Simulation summary

PBEsol predicts that the Σ29 (423)[11-2] symmetric tilt grain boundary in fluorite CoSi2 (remark: not checked against measurements; may include another fault beside the boundary; a lower structure may exist) has a grain boundary energy of 1.266 J/m².